First-principles data

compound  space group  system  method  remark  result
Ga$_2$InSb$_3$  P3m1, No. 156  -  GGA-PBEsol  -  lowest zone-center optical phonon frequency (negative if imaginary) 32.83 cm-1
Se  P3$_1$21, No. 152  -  PET-OMat-S+D3(BJ) (machine-learned potential)  -  lowest zone-center optical phonon frequency (negative if imaginary) 114.7 cm-1
Ta$_3$Ni$_2$Al$_4$  C222, No. 21  -  SevenNet-l3i5 (machine-learned potential)  -  lowest zone-center optical phonon frequency (negative if imaginary) -64.05 cm-1
hexagonal-diamond Ge  -  -  GGA-PBEsol  doubtful: the k-mesh, or the interpolation on it, may be too coarse  lowest zone-center optical phonon frequency (negative if imaginary) 49.03 cm-1
BC$_2$N  Pmm2, No. 25  -0.75% biaxial strain in the (100) plane  SevenNet-0+D3(BJ) (machine-learned potential)  -  lowest zone-center optical phonon frequency (negative if imaginary) 628.2 cm-1
AgMgBO$_3$  P6$_3$/mmc, No. 194  -  MACE-MPA-0 (machine-learned potential)  -  lowest zone-center optical phonon frequency (negative if imaginary) -147.2 cm-1
BaSnZr$_2$O$_6$  Amm2, No. 38  -  GGA-PBE  -  lowest zone-center optical phonon frequency (negative if imaginary) -84.59 cm-1; one-third of the trace of the high-frequency dielectric tensor 5.382
1T-TiSe$_2$  P$\bar{3}$m1, No. 164  -3.6% biaxial strain in the (0001) plane  r2SCAN+rVV10  -  lowest zone-center optical phonon frequency (negative if imaginary) 144.3 cm-1
PtCuAl  Imma, No. 74  -  PET-OMat-S (machine-learned potential)  -  lowest zone-center optical phonon frequency (negative if imaginary) -81.51 cm-1
ordered LiCl$_{0.75}$Br$_{0.25}$  Cmmm, No. 65  -1% uniaxial strain along [100]  PET-OMAD-S (machine-learned potential)  -  lowest zone-center optical phonon frequency (negative if imaginary) 90.90 cm-1
LiAgV$_2$O$_4$  P2/m, No. 10  -  PET-OMat-S (machine-learned potential)  -  lowest zone-center optical phonon frequency (negative if imaginary) 88.47 cm-1
ZnHgI4  P-4m2  -  PBE+D3(BJ)  -  lowest zone-center optical phonon frequency (negative if imaginary) 13.41 cm-1; one-third of the trace of the high-frequency dielectric tensor 5.385